DFT results

[GFN1-xTB (tight binding)] 3C-SiC: energy relative to the R3m structure = -13.20 meV/atom
[LDA] GeTe in Pnma, #62 (remark: doubtful: it includes the strain energy of another functional's geometry): energy relative to the R3m structure = 15.09 meV/atom
[rigid-ion Morse (force field)] MgAl2O4 spinel: energy relative to the R3m structure = -19.25 meV/atom
[PBE+U] cubic SrTiO3 in Pm-3m, #221: energy relative to the R3m structure = 0.00 meV/atom
[PET-MAD-S 1.6+D3(BJ) (machine-learned potential)] orthorhombic ZnGeN2 in Pna21: energy relative to the R3m structure = -189.9 meV/atom
[PET-MAD-S 1.6 (machine-learned potential)] wurtzite ZnS in P63mc, started as wurtzite: energy relative to the R3m structure = 2.29 meV/atom
[PBE] CuAsSe2 in I-42d, #122 (remark: doubtful: it includes the strain energy of another functional's geometry): energy relative to the R3m structure = 27.84 meV/atom
[PBE+D3(BJ)] SnGe in P63mc: energy relative to the R3m structure = -26.92 meV/atom
[r2SCAN] LiAgO in I4/mmm, #139, started as I4/mmm: energy relative to the R3m structure = -232.0 meV/atom
[PBE+U] tetragonal perovskite BaTiO3: energy relative to the R3m structure = 0.61 meV/atom
[PBE] h-BN in P63/mmc, #194 (remark: doubtful: it includes the strain energy of another functional's geometry): energy relative to the R3m structure = 0.25 meV/atom
[PET-OMAD-S (machine-learned potential)] MgZnO2 in R-3m, #166: energy relative to the R3m structure = -16.08 meV/atom
[PBEsol] cubic KNbO3: energy relative to the R3m structure = 4.01 meV/atom
[PW91] InTe in C2/m, #12 (remark: doubtful: it includes the strain energy of another functional's geometry): energy relative to the R3m structure = 52.20 meV/atom
[AM05] 4H-GeC in P63mc, #186, started as P63mc (remark: doubtful: it includes the strain energy of another functional's geometry): energy relative to the R3m structure = -0.12 meV/atom
[PBE] BiSb in Fm-3m, #225 (remark: doubtful: it includes the strain energy of another functional's geometry): energy relative to the R3m structure = 43.85 meV/atom